Calculated properties

ZrMoSe3Te (space group P3m1, trigonal) | r2SCAN+rVV10 | frequency of the lowest Γ-point optical mode (negative values denote imaginary frequencies) 28.21 cm⁻¹
Sc-Zn-Ga compound Sc4Zn3Ga (space group R-3m, rhombohedral) | DFT (PBEsol) | frequency of the lowest Γ-point optical mode (negative values denote imaginary frequencies) 97.62 cm⁻¹ | basal-plane ρ_e-ph at 300 K 32.41 μΩ-cm | ρ_ph(300 K) along c 31.99 μΩ-cm | λ_e-ph 0.267 | electron MFP at 300 K 4.818 nm
Ba-Au-In compound BaAuIn (space group P-6m2, hexagonal) | r2SCAN meta-GGA | frequency of the lowest Γ-point optical mode (negative values denote imaginary frequencies) 64.97 cm⁻¹
AuGaSe2 (space group P-4m2) | BEEF-vdW | frequency of the lowest Γ-point optical mode (negative values denote imaginary frequencies) -34.90 cm⁻¹
Y-Mg-Ga compound YMgGa (space group P63mc, hexagonal), P = 4 GPa | HSE06 hybrid DFT | frequency of the lowest Γ-point optical mode (negative values denote imaginary frequencies) 63.42 cm⁻¹
zinc-blende aluminum arsenide (space group F-43m, cubic), [110] axis strained uniaxially by +1.5% | r2SCAN meta-GGA | frequency of the lowest Γ-point optical mode (negative values denote imaginary frequencies) 352.2 cm⁻¹ | mean high-frequency relative permittivity 8.251 | n_∞ (orientational average) 2.872; vs experiment: unstrained AlAs (F-43m): electronic permittivity = 8.16 (300 K), refractive index = 3.18 (near band-gap wavelength)
Ga2TaAsO8 (space group Cmmm) | r2SCAN+D3(BJ) | frequency of the lowest Γ-point optical mode (negative values denote imaginary frequencies) -64.73 cm⁻¹ | mean high-frequency relative permittivity 4.541 | n_∞ (orientational average) 2.131
fergusonite LuNbO4 (space group C2/c), +2% biaxial strain in the (001) plane, other dimensions held | HSE06 hybrid DFT | frequency of the lowest Γ-point optical mode (negative values denote imaginary frequencies) 100.5 cm⁻¹
KClF6 (space group R-3, rhombohedral), [11-20] axis strained uniaxially by +0.75% | r2SCAN meta-GGA | frequency of the lowest Γ-point optical mode (negative values denote imaginary frequencies) 63.49 cm⁻¹ | mean high-frequency relative permittivity 2.468 | n_∞ (orientational average) 1.571
tellurobismuthite (bismuth telluride), P = 1.5 GPa | r2SCAN+D3(BJ) | frequency of the lowest Γ-point optical mode (negative values denote imaginary frequencies) 41.79 cm⁻¹ | average lattice thermal conductivity at 300 K 2.128 W/(m·K) | κ_L (⊥ c, 300 K) 2.564 W/(m·K) | lattice thermal conductivity parallel to c (300 K) 1.254 W/(m·K) | mean phonon thermal conductivity κ_ph at 300 K, excluding phonon-isotope scattering 2.146 W/(m·K); vs experiment: Bi2Te3 (R-3m) at ambient pressure: thermal conductivity = 2 W/(m K) (300 K), thermal conductivity = 0.007 W/(cm K) (along c, 298 K); Bi2Te3 (tetradymite-type, R-3m): thermal conductivity = 2.01 W/(m K) (single crystal, 1.1e+19 carriers per cm³, in the basal plane, 300 K, p-type, total)
Hg3SeTe2 (space group I-4m2, tetragonal), [100] axis strained uniaxially by -1.5% | r2SCAN meta-GGA | frequency of the lowest Γ-point optical mode (negative values denote imaginary frequencies) 13.88 cm⁻¹
Mn-Pb compound MnPb2 (space group I4/mcm, tetragonal), shear strain of +1.5% between the [110] and [001] directions | MACE-MPA-0 (machine-learned potential) | frequency of the lowest Γ-point optical mode (negative values denote imaginary frequencies) 41.06 cm⁻¹
Bi4Sb2Se3 (space group P-3m1, trigonal), with the lattice vectors of Bi4As2Se3 | DFT-LDA | frequency of the lowest Γ-point optical mode (negative values denote imaginary frequencies) 32.48 cm⁻¹
Rb2CdF6 (rubidium cadmium fluoride) (space group Fm-3m, cubic) | PET-MAD-S 1.6 (machine-learned potential) | frequency of the lowest Γ-point optical mode (negative values denote imaginary frequencies) 77.65 cm⁻¹
Si4C3Ge (space group P-43m, cubic), P = 3 GPa | r2SCAN meta-GGA (remark: metallic, and in good metals electrons carry most of the heat; the lattice part leaves out scattering by electrons, so may be too high) | frequency of the lowest Γ-point optical mode (negative values denote imaginary frequencies) 214.5 cm⁻¹ | average lattice thermal conductivity at 300 K 75.53 W/(m·K) | mean phonon thermal conductivity κ_ph at 300 K, excluding phonon-isotope scattering 88.92 W/(m·K)
K2Tl3InI6 (potassium thallium indium iodide) (space group C2, monoclinic) | DFT (PBEsol) | frequency of the lowest Γ-point optical mode (negative values denote imaginary frequencies) 22.50 cm⁻¹ | mean high-frequency relative permittivity 5.218 | n_∞ (orientational average) 2.284
La-Ti-Pd-Rh compound LaTi2PdRh (space group I4mm, tetragonal) | r2SCAN meta-GGA | frequency of the lowest Γ-point optical mode (negative values denote imaginary frequencies) 100.9 cm⁻¹
Sn2Ge3S2Se3 (space group R3m), at 1 GPa | r2SCAN meta-GGA | frequency of the lowest Γ-point optical mode (negative values denote imaginary frequencies) 36.65 cm⁻¹
Nb2CuCS2 (space group P3m1, trigonal), under biaxial strain of -1% in the (11-20) plane | r2SCAN meta-GGA | frequency of the lowest Γ-point optical mode (negative values denote imaginary frequencies) 96.25 cm⁻¹
GaAlPAs (space group R3m), -3% uniaxial strain along [0001] | DFT (PBEsol) | frequency of the lowest Γ-point optical mode (negative values denote imaginary frequencies) 67.22 cm⁻¹
ordered Sr2Zn0.5Cd0.5Bi2 (space group Cm, monoclinic), +3.6% biaxial strain in (001), no Poisson relaxation | r2SCAN meta-GGA | frequency of the lowest Γ-point optical mode (negative values denote imaginary frequencies) 41.10 cm⁻¹
CsRbLi4BiSb (space group Pmm2), at 4 GPa | DFT (PBEsol) | frequency of the lowest Γ-point optical mode (negative values denote imaginary frequencies) 47.18 cm⁻¹
4H-tin disulfide, shear strain of +1.5% between the [1-100] and [11-20] directions | optB88-vdW | frequency of the lowest Γ-point optical mode (negative values denote imaginary frequencies) 30.90 cm⁻¹
α-copper gallium oxide | r2SCAN meta-GGA | frequency of the lowest Γ-point optical mode (negative values denote imaginary frequencies) 132.9 cm⁻¹